[r2SCAN] a-InGaZnO4 (low density, 5.53 g/cc), O atom (bonded to 1 In and 3 Zn; 2.77 Å from the defect) at an O vacancy holding one H (charge -1; as H on metal; the missing O was bonded to 1 In, 1 Ga and 1 Zn; nearest metals Zn at 1.8 Å, In at 2.4 Å, Ga at 2.8 Å, In at 2.9 Å and Zn at 3.0 Å) (remark: not checked against measurements; a learned potential made the glass; metals trap two of the electrons, and in HSE06 such forms are almost never as stable as charge +1; includes a lasting rearrangement of the glass; without the cell's charged background, about 0.2 eV higher per unit of positive charge; with the core hole its sign may differ): initial-state O 1s core-level binding energy shift relative to the O average in the defect-free film = -0.12 eV, O 1s BE shift (initial state only, same atom, defective minus pristine) = -0.07 eV